Simulation summary

Within PBEsol, CoSnSb (F-43m) (remark: without LO-TO splitting) is found to have an ω_max(Γ) of 173 cm⁻¹. Within SevenNet-0 (machine-learned potential), PdBaPO6 (P312) (remark: without LO-TO splitting) is found to have an ω_max(Γ) of 679 cm⁻¹. BeHg4Se5 (I-4) was studied in PBEsol (remark: without LO-TO splitting), where its ω_max(Γ) equals 449 cm⁻¹. Within PBEsol, Al2B3N5 (Imm2) (pressure: 9 GPa) (remark: without LO-TO splitting) is found to have an ω_max(Γ) of 1066 cm⁻¹. SnThLi2Se4 (P2/m) (biaxial ε∥ = -2%, (001) plane) was studied in PBEsol (remark: without LO-TO splitting), where its ω_max(Γ) equals 253 cm⁻¹. Zn2Pt4ScYSr2 (C222) was studied in r2SCAN (remark: without LO-TO splitting), where its ω_max(Γ) equals 238 cm⁻¹. AlKSe2O8 (C2/m) was studied in r2SCAN (remark: without LO-TO splitting), where its ω_max(Γ) equals 985 cm⁻¹. InZnPdBa (R3m) was studied in PET-MAD-S 1.6 (machine-learned potential) (remark: without LO-TO splitting), where its ω_max(Γ) equals 169 cm⁻¹.